At the DFT-r2SCAN level, the (10-11) surface of Ba2SeH2 [P-3m1] (10.4 Å film) shows an electron affinity (EA) of 0.52 eV.
According to HISS, the (100) surface of SrSnS2 [P21/m] (8.4 Å film) has an electron affinity (EA) of 2.95 eV.
According to DFT-r2SCAN, a nanosheet of Ca2HgI4 [R-3m] (1 layer) has an electron affinity (EA) of 2.72 eV.
According to DFT-r2SCAN, the (010) surface of CaPb2Te3 [Immm] (9.6 Å film) has an electron affinity (EA) of 3.33 eV.
At the vdW-DF3-opt1 level, the (100) surface of strontium zinc tungstate (Sr2ZnWO6) [I4/m] (11.1 Å film) shows an electron affinity (EA) of 3.14 eV.
At the DFT-PBEsol level, the (0001) surface of Mg3BN3 [P63/m] (4.5 Å film) shows an electron affinity (EA) of 2.98 eV.
According to DFT-HSE06, the (100) surface of InAlSe2 [P-1] (9.9 Å film) has an electron affinity (EA) of 3.48 eV.
At the DFT-HSE06 level, a sheet of LaTlI shows an electron affinity (EA) of 3.53 eV.
At the vdW-DF-C09 level, the (11-20) surface of potassium hexafluoroosmate(V) (KOsF6) [R-3] (11.3 Å film) shows an electron affinity (EA) of 6.13 eV.
According to DFT (LDA), the La_Sc defect in a sheet of ScInS3 (1 in 4) (remark: doubtful) has an electron affinity (EA) of 4.80 eV.
According to vdW-DF-C09, the (110) surface of SrCaSi [F-43m] (12.9 Å film) has an electron affinity (EA) of 2.14 eV.
According to r2SCAN+rVV10, the (100) surface of Mg2SnSiP4 [I-4] (8.7 Å film) has an electron affinity (EA) of 3.81 eV.
At the DFT-HSE06 level, the (11-20) surface of cesium nickel tribromide (CsNiBr3) [P63/mmc] (11.1 Å film) shows an electron affinity (EA) of 3.61 eV.
According to DFT-r2SCAN, a neutral Cl vacancy (2-fold site) in a sheet of LiZnCl3 (40-atom cell) (remark: doubtful) has an electron affinity (EA) of 4.91 eV.
According to optB88-vdW, the (001) surface of γ-TaNO (6.4 Å film) has an electron affinity (EA) of 4.19 eV.
According to DFT-HSE06, the (100) surface of Pb4SnS5 [I4/m] (9.3 Å film) (remark: doubtful: the cells may differ in a second way, such as a distortion that only some of them made, so their differences needn't come from the stated change) has an electron affinity (EA) of 3.22 eV.
According to DFT-r2SCAN, a (110) slab of lithium chloride (LiCl) (about 12 Å thick, with Cu for the outermost Li) has an electron affinity (EA) of 3.61 eV.
At the DFT-HSE06 level, the (001) surface of Ca2MnN3 [P-1] (11.5 Å film) (remark: doubtful) shows an electron affinity (EA) of 3.17 eV.
At the DFT-HSE06 level, the (100) surface of PbB2Se4 [I422] (3.7 Å film) shows an electron affinity (EA) of 4.26 eV.
At the mBEEF level, the (11-20) surface of YAgSe2 [P-3m1] (8.0 Å film) shows an electron affinity (EA) of 3.71 eV.
According to r2SCAN+D3(BJ), a nanosheet of silicon monosulfide (SiS) [Cmc21] (1 layer) has an electron affinity (EA) of 4.66 eV.
According to DFT-HSE06, the (11-20) surface of Cs4HgP2 [R-3m] (9.2 Å film) has an electron affinity (EA) of 1.78 eV.
At the r2SCAN+D3(BJ)-ATM level, the (010) surface of Li2BrI [Cm] (10.8 Å film) shows an electron affinity (EA) of 1.72 eV.
According to DFT-HSE06, the (010) surface of W2NiB2 [Immm] (4.5 Å film) (remark: doubtful) has an electron affinity (EA) of 4.73 eV.